{"formula": "OH-terminated α-cristobalite SiO2(101) (single silanols, 4.9 OH/nm²)", "case": "MoOCl4 adsorbed, slab cell with a surface area of 1.63 nm²", "xc": "transition-state theory on ωB97M-V//r²SCAN+rVV10", "remark": "not checked against measurements", "Arrhenius activation energy of molecular desorption at 250 °C [eV]": 0.86, "log10 of the molecular desorption rate constant in s⁻¹ at 150 °C": 7.1, "log10 of the molecular desorption rate constant in s⁻¹ at 250 °C": 9.1, "log10 of the molecular desorption rate constant in s⁻¹ at 350 °C": 10.4, "log10 of the molecular desorption rate constant in s⁻¹ at 450 °C": 11.3}
{"formula": "bare non-crystalline InGaZnO4", "case": "surface O atom (bonded to O, Zn and In; 2.6 Å below the adsorbate-free surface's top heavy atom) beside reacted F2 (split into F (on Ga and Zn) and F (on Zn)), adsorbate coverage of 0.86 per nm²", "xc": "r²SCAN on r²SCAN+rVV10 geometries", "remark": "one small patch, and a learned potential made the glass; other products may be lower", "net Bader charge of the oxygen atom in the ground state [e]": -0.65, "final-state Bader charge of O, including the core-hole charge [e]": -0.41}
{"formula": "CH3 on the bare TiN(100) surface", "case": "molecularly adsorbed at 0.86 per nm²", "xc": "rev-vdW-DF2", "shortest bond from adsorbate C to surface Ti [angstrom]": 2.18}
{"formula": "two-layer HfSe2 with antiparallel alignment and atomic planes ordered AbC AcB from bottom to top", "case": "compressive normal stress of 4 GPa across the layers, letters run bottom to top, capital letters denote anions", "xc": "r²SCAN+rVV10", "remark": "not checked against measurements", "perpendicular distance between facing atomic planes of neighbouring layers [angstrom]": 2.815, "ΔV (top vacuum − bottom vacuum) [mV]": 83.4, "interlayer shear mode (SM) frequency for rigid layers [1/cm]": 19.3, "interlayer breathing frequency ωLB in the rigid-layer model [1/cm]": 44.7, "avg. ESP at upper-layer atoms minus avg. ESP at lower-layer atoms [mV]": 65.8, "areal density of electrons transferred from the bottom to the top layer [×10¹² cm⁻²]": -2.02}
{"formula": "gas-phase dissociative attachment (e + InO(OH) → OH⁻ + InO)", "xc": "B2GP-PLYP-D3(BJ)//ωB97X-D3(BJ)", "remark": "not checked against measurements", "reaction threshold energy from thermochemistry at 0 K [eV]": 1.35}
{"formula": "an extra Ga atom in amorphous AlN", "case": "charge 0, mean over cells' lowest sites", "xc": "r²SCAN", "remark": "this method missed its lab check; a learned potential made the glass; charge or spin leaves the guest in some cells", "dNN of Ga [angstrom]": 1.95}
{"formula": "2H-tungsten(IV) selenide", "sg": "No. 194", "case": "Se vacancy complexed with Mo at the W position, polytype 2H, measured unit-cell dimensions, charge q = 0", "xc": "r²SCAN", "remark": "such values missed their lab check, which had only other elements", "W 4f core-electron binding energy shift ΔCEBE referenced to defect-free bulk (initial-state model, mean of 2 atoms at a distance of 2.5 Å from the defect centre) [eV]": 0.05, "Se 3d core-electron binding energy shift ΔCEBE referenced to defect-free bulk (initial-state model, mean of 2 atoms at a distance of 2.6 Å from the defect centre) [eV]": -0.02, "initial-state Se 3d BE shift vs. pristine bulk (one atom, 2.8 Å from defect center) [eV]": -0.11, "Se 3d core-electron binding energy shift ΔCEBE referenced to defect-free bulk (initial-state model, mean of 2 atoms at a distance of 3.4 Å from the defect centre) [eV]": 0.01, "W 4f core-electron binding energy shift ΔCEBE referenced to defect-free bulk (initial-state model, mean of 2 atoms at a distance of 3.5 Å from the defect centre) [eV]": 0.04, "Se 3d core-electron binding energy shift ΔCEBE referenced to defect-free bulk (initial-state model, mean of 2 atoms at a distance of 3.5 Å from the defect centre) [eV]": 0.08}
{"formula": "ligand-exchange equilibrium [Sc(H2O)7]³⁺ + H3SiO4⁻ ⇄ [Sc(H3SiO4)(H2O)5]²⁺ + 2 H2O in aqueous medium", "case": "ligand, in any protonation state: silicate", "xc": "DLPNO-CCSD(T)/CBS//B3LYP-D4 plus ωB97M-V/SMD solvation with no outer waters", "remark": "the same calculation in ωB97M-V/SMD missed its lab check; the method's mean absolute error on like measurements is 9.5 log units", "log10 of the stability constant at 25 °C": 20.6}
{"formula": "bare Ru(0001)", "case": "reaction HfCp(NMe2)3 → C11H22HfN3* + H* (by C-H scission; HfCp(NMe2)3 = (cyclopentadienyl)tris(dimethylamido)hafnium) at a full inhibitor layer of N,N-dimethylaniline (bound by PhNMe2 → C8H10N* + ½ H2; 1.9 per nm²), 1.57 nm² cell, gas at 10 Pa", "xc": "transition-state theory on optB88-vdW//r²SCAN+rVV10", "remark": "not checked against measurements; a product has no bond to the surface, and might desorb; with estimated vibrations", "log kb (base 10, backward reaction, s⁻¹) at 250 °C": 7.9}
{"formula": "an adlayer of CH3O on Si-terminated HfSi(210) (axes b < c < a)", "case": "1.07 nm² cell", "xc": "rev-vdW-DF2", "remark": "not checked against measurements; the surface itself rearranges; lies above a mixture of thinner and denser layers in rev-vdW-DF2; may be far too high, as forms that rebuild the surface were set aside", "mean energy of formation per adspecies at a surface density of 13.1 nm⁻², relative to CH4(g), H2O(g) and H2(g) [eV]": 0.78}
{"formula": "gaseous TeMeBr", "case": "name: bromo(methyl)tellurium", "xc": "binary-encounter-Bethe (BEB) theory on Hartree-Fock orbitals with an ωB97M-V threshold", "remark": "not checked against measurements", "electron-impact TICS at 10 eV [Å²]": 0.572, "electron-impact TICS at 12 eV [Å²]": 1.38, "electron-impact TICS at 15 eV [Å²]": 3.37, "electron-impact TICS at 20 eV [Å²]": 6.31, "electron-impact TICS at 30 eV [Å²]": 9.86, "electron-impact TICS at 50 eV [Å²]": 12.1}
{"formula": "organosilicate glass (SiCOH) with one methyl group to each Si (modelled as Si22C22O33H66)", "case": "reaction Si-O + H2 → Si-H + H-O of one molecule with one Si-O bond, at one 1.63 Å bond picked for a low transition state, with the attacked Si bonded to 3 O and 1 C, and the leaving O to 2 Si at an angle of 132° to the bond", "xc": "transition-state theory on r²SCAN+rVV10", "remark": "not checked against measurements; the glass is a bond-switching model; may be several orders of magnitude too high; no tunnelling or back reaction", "common logarithm of the rate constant in s⁻¹ at T = 25 °C, given a molecule neighboring the bond": -33.5, "decadic logarithm of the rate in s⁻¹, normalised per bond, with the dissolved molecules in equilibrium with 1 bar of gas at 25 °C": -35.5}
{"formula": "reaction SiH2I2(g) → SiH2I(g) + I(g)", "xc": "PBE0-D3(BJ)//ωB97X-D3(BJ)", "remark": "not checked against measurements", "BDE at 0 K [eV]": 3.04}
{"formula": "bare C54-TiSi2(001)", "case": "C atom (bonded to O and 2 C, and to Si of the surface) of intact adsorbed hexafluoroacetylacetone (enol), coverage 0.64 per nm²", "xc": "r²SCAN+rVV10", "remark": "the thin slab distorts; the surface is metastable, as it has a lower form", "bond length d(C-O) [angstrom]": 1.47, "shortest C–C bond length [angstrom]": 1.49, "longest C-C bond distance [angstrom]": 1.52, "bond length between adsorbate C and surface Si [angstrom]": 2.05, "perpendicular height above the outermost heavy atom of the adsorbate-free substrate [angstrom]": 2.1}
{"formula": "gaseous WCl5(C2H4)", "case": "name: pentachloro(ethylene)tungsten", "xc": "ωB97X-D3(BJ)", "shortest distance from the central tungsten atom to a ligand chlorine atom [angstrom]": 2.239, "maximum centre-to-ligand W–Cl distance [angstrom]": 2.317, "central atom–ligand distance d(W–C) [angstrom]": 2.705, "smallest C2H4-W-Cl angle [degrees]": 79, "largest C2H4-W-Cl angle [degrees]": 180, "minimum Cl-W-Cl angle [°]": 90}
{"formula": "defect complex V_O + 2 F near the heterointerface of an amorphous HfO2 film on amorphous InGaZn4O7", "case": "depth in a-InGaZn4O7 = 0.6 Å, relative to interface 1", "xc": "HISS", "remark": "one site in one model; not checked against measurements", "total energy gain from adding 2 free F atoms, charge state 0 throughout [eV]": 10.60}
{"formula": "reaction Ni(CH3C(O)CHC(CH2)O)(acac)* → Ni(acac)* + CH3C(O)CHC(CH2)O* on Si-terminated NiSi2(111)", "case": "acac: acetylacetonate", "xc": "rev-vdW-DF2", "remark": "this method puts whole depositions too far uphill", "energy of reaction with all species adsorbed separately [eV]": -0.68}
{"formula": "Mo(C6H6)/β-Mo2N(001) (mixed Mo/N termination)", "xc": "rev-vdW-DF2", "shortest bond from adsorbate Mo to surface Mo [angstrom]": 2.48, "longest Mo-C bond length in the adsorbate [angstrom]": 2.35, "d_max(C-C) within the adsorbate [angstrom]": 1.43}
{"formula": "a parallel bilayer of MoS2 in AbA AbA stacking", "case": "under a vertical pressure of 2 GPa, sites lettered from the bottom, anions in capitals", "xc": "optB86b-vdW", "remark": "not checked against measurements; sensitive to the choice of valence shells", "total energy (enthalpy under pressure) referenced to AbA BcB stacking [meV per unit cell]": 132.26, "perpendicular distance between facing atomic planes of neighbouring layers [angstrom]": 3.416}
{"formula": "amorphous indium gallium zinc oxide with an atomic ratio of In:Ga:Zn = 2:1:2", "case": "Zn atom (bonded to 5 O at 2.00 to 2.33 Å), sample 4, generated by quenching, no defect introduced", "xc": "r²SCAN", "remark": "such values missed their lab check; a learned potential made the glass", "C_Q(⁶⁷Zn) [MHz]": -18.6, "EFG asymmetry parameter η": 0.34}
{"formula": "isolated neutral Sn–I atom pair", "case": "lowest electronic state found, unrestricted calculation", "xc": "scalar-relativistic r²SCAN", "2M_S at R = 0.35 Å": 1, "2M_S at R = 0.4 Å": 1, "2M_S at R = 0.45 Å": 1, "2M_S at R = 0.5 Å": 1, "2M_S at R = 0.7 Å": 5, "2M_S at R = 0.8 Å": 3}
{"formula": "loss of Cl from Al(CH3CH(CH2)CH3)Cl* to form Al(CH3CH(CH2)CH3)* and Cl* on the mixed Al/Ni termination of NiAl(110)", "xc": "r²SCAN+rVV10//rev-vdW-DF2", "remark": "the same calculation in rev-vdW-DF2 missed its lab check; no saddle was found on the path", "forward barrier on the proposed reaction coordinate, measured from the adsorbed reactant [eV]": 0.34}
{"formula": "H-atom loss on electron ionization of gaseous BH(NH2)2 (products: B(NH2)2⁺ + H + 2 e⁻)", "xc": "PBE0-D3(BJ)//ωB97X-D3(BJ)", "remark": "not checked against measurements", "reaction threshold energy from thermochemistry at 0 K [eV]": 10.26}
{"formula": "the gas-phase reaction Hf(OtBu)4 + H2S → Hf(OtBu)3(SH) + tBuOH", "xc": "ωB97M(2)//PBE0-D3(BJ)", "remark": "not checked against measurements; the saddle lies below the separated products; the barrier from the reactants' complex may be much higher", "HTS − ΣH(separated reactants) at 298 K, one step [kJ mol⁻¹]": 6.8}
{"formula": "clean Mo(110)", "case": "reaction Ru(EtCp)(NC4H4) → Ru(EtCp)* + NC4H4* (Ru(EtCp)(NC4H4) = (ethylcyclopentadienyl)(pyrrolyl)ruthenium), 1.12 nm² slab cell, gas phase at 10 Pa", "xc": "transition-state theory on r²SCAN+rVV10", "remark": "this method missed its lab check on sticking probabilities; a higher saddle may lie on the way; the adsorbed molecule has a nearly broken bond; the product can fall back, so it assumes a further step that takes 1 s", "log₁₀ of the net reaction rate per surface site (s⁻¹) at 150 °C, side reactions ignored": 1.2, "log₁₀ of the net reaction rate per surface site (s⁻¹) at 250 °C, side reactions ignored": 1.0, "log₁₀ of the net reaction rate per surface site (s⁻¹) at 350 °C, side reactions ignored": 0.8, "log₁₀ of the net reaction rate per surface site (s⁻¹) at 450 °C, side reactions ignored": 0.7}
{"formula": "Al-substituted m-phase ZrO2 (P21/c) with an Al cation fraction of 6.25% and a compensating O-vacancy fraction of 1.56%", "case": "polar-phase (001) in-plane lattice, ε∥ = -1%, this phase in its lowest-energy epitaxial orientation, single quasirandom Zr30Al2O63 supercell", "xc": "r²SCAN+rVV10", "remark": "not checked against measurements", "average low-frequency dielectric constant at constant strain": 18.9, "clamped out-of-plane static dielectric constant with the long axis normal to the film and the 2-fold axis in-plane": 16.2, "⟨ε∞⟩": 4.79, "ε_min^S (static, smallest principal value)": 15.8, "intermediate principal low-frequency dielectric constant at constant strain, ionic plus electronic": 19.9, "maximum principal value of the clamped static dielectric tensor (constant strain)": 21.0}
{"formula": "H3PO4-assisted hydrolysis of the Si–O bond in the SiO2 cluster model Si(OH)3-OSi(OH)3 in aqueous solution", "case": "3 additional explicit water molecules, 1 M etchant, associative mechanism", "xc": "r²SCAN-D4/SMD//B3LYP-D4", "remark": "this method missed its lab check; in ωB97M-V/SMD it lies below a neighboring minimum, so is no barrier from that side", "G_rel of the 2nd TS (H transfer, 25 °C, reference: reactants at infinite separation) [kJ mol⁻¹]": 68.5}
{"formula": "amorphous In2O3", "case": "O atom (bonded to 4 In; 3.67 Å from the defect) at an O vacancy (charge +2; the missing O was bonded to 3 In; nearest metals In at 2.5 Å, In at 2.7 Å, In at 2.8 Å, In at 2.9 Å and In at 3.6 Å)", "xc": "LAK on r²SCAN geometries", "remark": "such values missed their lab check; a learned potential made the glass", "¹⁷O quadrupolar coupling constant C_Q [MHz]": 1.42}
{"formula": "clean Ir(111)", "case": "Pt atom (bonded to 6 C) of intact adsorbed Pt(MeCp)Me3, adsorbate coverage of 0.98 per nm²", "xc": "r²SCAN ΔSCF on r²SCAN+rVV10 geometries", "remark": "not checked against measurements; less sure for a transition metal in a compound", "initial-state part of the Pt 4f7/2 shift (relative to Pt bonded to 8 C in gaseous Pt(MeCp)Me3, after adding the adsorbate-free surface's work function) [eV]": 2.29}
{"formula": "am-Al2O3 with a surface OH concentration of 7.2 per nm²", "case": "C atom (bonded to 3 H and N; one of 2 alike) of intact adsorbed 1,3-dimethylimidazol-2-ylidene, adsorbate coverage of 0.90 per nm²", "xc": "r²SCAN ΔSCF on r²SCAN+rVV10 geometries", "remark": "not checked against measurements; one small patch, and a learned potential made the glass; the surface is metastable, as it has a lower form", "core-level C 1s binding-energy shift (relative to C bonded to 3 H and N in gaseous IMe) [eV]": -0.01, "initial-state part of the C 1s shift (relative to C bonded to 3 H and N in gaseous IMe) [eV]": 0.84, "final-state (screening) part of the C 1s shift (relative to C bonded to 3 H and N in gaseous IMe) [eV]": -0.85}
{"formula": "In-Zn-O in the amorphous phase (In:Zn at. ratio 1:1)", "case": "O atom (bonded to 3 In; to 3 In and 1 Zn without the defect; 2.27 Å from the defect) at interstitial H (charge -1; as a hydroxyl; nearest metals In at 2.7 Å, In at 2.7 Å, In at 2.9 Å, In at 3.1 Å and Zn at 3.1 Å)", "xc": "HSE06 on r²SCAN geometries", "remark": "such values missed their lab check; a learned potential made the glass; it may ionize in a larger cell; metals trap two of the electrons, and in HSE06 such forms are almost never as stable as charge +1; includes a lasting rearrangement of the glass", "¹⁷O quadrupolar coupling constant C_Q [MHz]": 5.40}
{"formula": "gaseous Si(O)MeCl", "case": "name: chloro(methyl)oxosilicon", "xc": "ωB97M-V//ωB97X-D3(BJ)", "remark": "not checked against measurements", "VIE [eV]": 10.60, "adiabatic ionization energy [eV]": 10.05, "AEA [eV]": 0.97, "first VDE of the corresponding monoanion [eV]": 2.11}